DFT-PBEsol predicts that the (010) facet of MnP-type PdGe (7.2-Å-thick slab) has a work function of 4.59 eV.
r²SCAN+rVV10 predicts that the (001) facet of FeSi-type RuGe (7.2-Å-thick slab) has a work function of 4.73 eV.
DFT-r2SCAN gives a sheet of monoclinic TiTaS₂Se₂ (C2/m, #12) (2 layers thick) a work function of 5.21 eV.
RPBE predicts that the (110) facet of tetragonal Cr₂Nb₂CN (P4mm, #99) (8.5-Å-thick slab) (remark: doubtful) has a work function of 3.94 eV.
DFT (LDA) predicts that the (100) facet of tetragonal Al₄CuTi (P4/nmm, #129) (8.1-Å-thick slab) has a work function of 3.91 eV.
DFT-PBEsol gives the (110) facet of tetragonal Al₄Ni₃Pt (P4/mmm, #123) (6.1-Å-thick slab) a work function of 4.85 eV.
DFT-r2SCAN predicts that a sheet of TiSnS2Se2 (remark: doubtful) has a work function of 6.01 eV.
DFT-r2SCAN gives the (100) facet of tetragonal NiCo₂Si₆ (I4/mmm, #139) (5.6-Å-thick slab) a work function of 4.98 eV.
revPBE predicts that the (010) facet of orthorhombic PtZrSi₂ (Pmc2₁, #26) (13.8-Å-thick slab) has a work function of 2.28 eV.
DFT-PBE gives the (100) facet of orthorhombic MoTi (Cmmm, #65) (9.5-Å-thick slab) a work function of 3.67 eV.
DFT-PBE gives the (001) facet of AlMoB MAB phase (6.2-Å-thick slab) a work function of 4.41 eV.
revPBE gives the (110) facet of beta-MnNi (6.1-Å-thick slab) a work function of 4.24 eV.
PBE+SOC gives a (001) film of HfNi (about 10 Å thick, with Ti for the outermost Hf) a work function of 3.47 eV.
DFT-PBEsol predicts that the (110) facet of cubic Mn (Fm3̄m, #225) (5.0-Å-thick slab) (remark: doubtful) has a work function of 4.46 eV. Measurements on Mn (α, I-43m) find a work function of 3.83 eV.
DFT-PBE gives the (110) facet of cubic NiMoWTi (F4̄3m, #216) (4.4-Å-thick slab) a work function of 4.32 eV.
DFT-PBE gives the (010) facet of orthorhombic Pt₂LaGeSi (Pmm2, #25) (15.1-Å-thick slab) a work function of 3.83 eV.
DFT-PBE predicts that the (112̄0) facet of hexagonal RuMo (P6̄m2, #187) (5.5-Å-thick slab) has a work function of 4.44 eV.
AM05 gives the (101̄0) facet of trigonal TiNbN₂ (P3̄m1, #164) (5.0-Å-thick slab) a work function of 3.62 eV.
rVV10 predicts that the (100) facet of orthorhombic TiSi (Cmmm, #65) (3.6-Å-thick slab) has a work function of 3.91 eV.
vdW-DF-C09 gives the (010) facet of monoclinic MnRhS₄ (P2₁/c, #14) (5.5-Å-thick slab) a work function of 4.94 eV.
DFT-PBEsol predicts that the (110) surface of V2MoRu (Fm-3m) (4.2 Å film) has a work function of 4.59 eV.
PBE+D3(BJ) predicts that a sheet of monoclinic Sb₄As₃Br₃ (C2/m, #12) (layer count 1) has a work function of 4.93 eV.
r²SCAN+rVV10 predicts that the (100) surface of PdNiGaAs (Pmn21) (3.5 Å film) has a work function of 4.60 eV.
DFT-PBEsol predicts that the (100) facet of tetragonal SnPb₂Se₃ (I4/mmm, #139) (6.4-Å-thick slab) (remark: doubtful) has a work function of 4.23 eV.